First-principles data

When trigonal ordered GaSe0.75S0.25 [P3m1, no. 156] (-3% biaxial strain in the (0001) plane) is calculated with DFT (LDA), the hole mass (harmonic mean over directions) is 0.337 m_e. When GaAl2P2N [Imm2] is calculated with HSE06@PBE, the calculated smallest direct gap is 1.640 eV. When tetragonal Pb3Zr2Te7 [I4/mmm, no. 139] is calculated with PET-OMat-S (machine-learned potential), the formation energy is -0.34 eV per atom. We ran DFT (LDA) on theta-Al2O3 [C2/m, no. 12] (-4.5% biaxial strain in the (001) plane) and found that its energy relative to the unstrained cell is 28.64 meV/atom and its mean in-plane stress, positive in tension is -5.282 GPa. When SrZn2N2 [P2/m] (+0.8% uniaxial strain along [100]) is calculated with DFT (r2SCAN), the density of states within about 0.2 eV of the Fermi level is 0.174 states/eV per atom, the energy relative to the unstrained cell is 0.243 meV/atom and the uniaxial stress, positive in tension is 0.743 GPa. When rhombohedral ordered PbS0.5Se0.5 [R-3m, no. 166] is calculated with DFT (PBE), the lowest optical phonon at the zone centre (negative if imaginary) is 35.04 cm⁻¹. We ran SCAN on hexagonal KSr2AsBr2 [P-6m2, no. 187] and found that its electron effective mass is 0.28 electron masses. We ran DFT (r2SCAN) on triclinic SbTiNbO6 [P-1, no. 2] (+0.5% biaxial strain in the (001) plane) (remark: doubtful) and found that its electron effective mass is 1.88 electron masses. We ran vdW-DF on trigonal TaZrSe4 [P-3m1, no. 164] (remark: doubtful: it includes the strain energy of another functional's geometry) and found that its formation energy is -0.93 eV per atom. When tetragonal TiVNbCo9 [P4mm, no. 99] is calculated with DFT (PBE), the volume is 11.4 Å³ per atom. When tetragonal Nb2O5 [I4/mmm, no. 139] is calculated with DFT (LDA), the lattice constant a is 5.197 Å, the lattice constant c is 9.576 Å, the density is 3.414 g/cm³ and the mean distance to the nearest neighbour is 1.895 Å. Experiment gives Nb2O5 (monoclinic) a density of 4.6 g/cm³. When trigonal Cd5SnS5Se [P3m1, no. 156] (at 0.5 GPa) is calculated with DFT (r2SCAN), the calculated band gap is 1.15 eV.